DFT results

## gas-phase reaction between Zn(C<sub>2</sub>H<sub>5</sub>)<sub>2</sub> and atomic H yielding Zn(C<sub>2</sub>H<sub>4</sub>)(C<sub>2</sub>H<sub>5</sub>) and H<sub>2</sub> by abstraction
r2SCAN-D4//ωB97X-D3(BJ) results
298 K reaction enthalpy: -61.0 kJ/mol

## gas-phase reaction NCCHO → NCCO + H
ωB97M-V//PBE0-D3(BJ) results
remark: not checked against measurements
ΔH_298K of reaction: 379.9 kJ/mol

## the gas-phase oxidative addition Ru(C2H5)Cp(CO) + HI → RuH(C2H5)CpI(CO)
PW6B95-D3(BJ)//ωB97X-D3(BJ) results
remark: the same calculation in ωB97M-V missed its lab check on transition metals' reaction enthalpies; a species has a lower, rearranged form
298 K reaction enthalpy: -79.0 kJ/mol

## gas-phase abstraction pathway from ScCl<sub>3</sub> + CH<sub>3</sub> to ScCl<sub>2</sub> + CH<sub>3</sub>Cl
PBE0-D3(BJ)//ωB97X-D3(BJ) results
remark: the same calculation in ωB97M-V missed its lab check on transition metals' reaction enthalpies
298 K reaction enthalpy: 147.3 kJ/mol

## the gas-phase addition MoO2I2 + H2O → MoO(OH)2I2
r2SCAN-D4//ωB97X-D3(BJ) results
remark: not checked against measurements
298 K reaction enthalpy: -8.6 kJ/mol

## gas-phase reaction SiHMe3 + H2O → SiHMe2(OH) + CH4
r2SCAN-D4//PBE0-D3(BJ) results
ΔH_298K for the reaction: -102.1 kJ/mol

## gas-phase reaction YF3 + H2O → YF2(OH) + HF
CCSD(T)//PBE0-D3(BJ) results
remark: not checked against measurements
ΔH_298K for the reaction: 49.0 kJ/mol

## the gas-phase reaction Zr(MeCp)2Me(OMe) + HF → Zr(MeCp)2MeF + MeOH
PBE0-D3(BJ) results
remark: not checked against measurements
ΔH_298K for the reaction: -47.6 kJ/mol
ΔS(298 K, 1 bar) for the reaction: 26 J/(mol K)

## gas-phase reaction HfEt4 + HF → HfEt3F + C2H6
ωB97M-V//PBE0-D3(BJ) results
ΔH_298K for the reaction: -247.1 kJ/mol
Gibbs energy change on reaction at 298 K and 1 bar: -247 kJ/mol
Gibbs energy change on reaction at 500 K and 1 bar: -249 kJ/mol
Gibbs energy change on reaction at 700 K and 1 bar: -250 kJ/mol

## the gas-phase abstraction NbF5 + SiH3 → NbF4 + SiH3F
PW6B95-D3(BJ)//ωB97X-D3(BJ) results
remark: the same calculation in ωB97M-V missed its lab check on transition metals' reaction enthalpies
298 K reaction enthalpy: -115.0 kJ/mol

## the gas-phase abstraction Al(CH3CH(CH3)O)(CH3)2 + OH → Al(CH3CH(CH2)O)(CH3)2 + H2O
CCSD(T)//ωB97X-D3(BJ) results
298 K reaction enthalpy: -64.7 kJ/mol

## gas-phase abstraction Ru(CH2CHCHCH2)(PhEt) + CH3 → Ru(cyclo[C(CHCH3)CHCHCHCHCH])(CH2CHCHCH2) + CH4, PhEt: ethylbenzene
r2SCAN-D4//ωB97X-D3(BJ) results
remark: the same calculation in ωB97M-V missed its lab check on transition metals' reaction enthalpies
298 K reaction enthalpy: -70.5 kJ/mol

## gas-phase reaction SnMe3(tBu) → SnHMe3 + Me2C=CH2
ωB97M-V//PBE0-D3(BJ) results
remark: not checked against measurements
ΔH_298K for the reaction: 84.8 kJ/mol
Gibbs energy change on reaction at 298 K and 1 bar: 33 kJ/mol
Gibbs energy change on reaction at 500 K and 1 bar: -3 kJ/mol
Gibbs energy change on reaction at 700 K and 1 bar: -40 kJ/mol

## the gas-phase reaction Hf(NiPr2)(OMe)3 → Hf(NHiPr)(OMe)3 + propene
ωB97M(2)//PBE0-D3(BJ) results
remark: not checked against measurements
ΔH_298K for the reaction: 74.1 kJ/mol

## gas-phase reaction InF3 + NH3 → InF2(NH2) + HF
r2SCAN-D4//PBE0-D3(BJ) results
remark: not checked against measurements
ΔH_298K for the reaction: 30.1 kJ/mol

## the gas-phase reaction Hf(NMe2)(OMe)3 → HfH(OMe)3 + MeN=CH2
ωB97M(2)//PBE0-D3(BJ) results
remark: not checked against measurements
ΔH_298K for the reaction: 184.3 kJ/mol